According to r²SCAN, the (114) surface of Th3Ni2B2C3 (I4/mmm) (no spin) has a work function Φ of 2.8 eV.
According to r²SCAN, the (110) surface of Sc4NiAu3 (P4/mmm) (no spin) has a work function Φ of 3.6 eV.
At the r²SCAN level, the (10-10) surface of ZrTi3 (P63/mmc) shows a work function Φ of 3.8 eV.
At the r²SCAN level, the (100) face of B19 AuCd (Pmma, No. 51) shows a work function Φ of 4.5 eV.
According to r²SCAN, the (100) face of AcNiGa3 (I4mm, No. 107) (non-spin-polarized) has a work function Φ of 3.7 eV.
At the r²SCAN level, the (013) face of Tc2FeAl3 (Pmmm, No. 47) shows a work function Φ of 4.6 eV.
At the r²SCAN level, the (013) surface of Ni2Ge (Pnma) (no spin) shows a work function Φ of 4.9 eV.
According to r²SCAN, the (332) face of Ti2Si (I4/mcm, No. 140) has a work function Φ of 4.2 eV.
According to r²SCAN, the (010) face of VMnGa5 (Cmmm, No. 65) has a work function Φ of 4.6 eV.
According to r²SCAN, the (10-12) face of Sc2HfN3 (P-3m1, No. 164) has a work function Φ of 2.0 eV.
According to r2SCAN+rVV10, the (130) face of Sm4InS2 (Cmcm, No. 63) has a work function Φ of 3.2 eV.
At the r²SCAN level, the (2-1-12) face of Ti4VGe3 (P-31m, No. 162) shows a work function Φ of 4.0 eV.
At the r²SCAN level, the (11-20) face of HfZr2Rh3 (P-3m1, No. 164) shows a work function Φ of 3.9 eV.
According to r²SCAN, the (110) face of ZnRuO4 (P2/c, No. 13) has a work function Φ of 6.3 eV.
According to r²SCAN, the (20-3) face of La4IrO7 (C2/m, No. 12) has a work function Φ of 3.6 eV.
At the r2SCAN+rVV10 level, the (20-1) face of Pt2Bi3Sb (P2_1, No. 4) shows a work function Φ of 4.6 eV.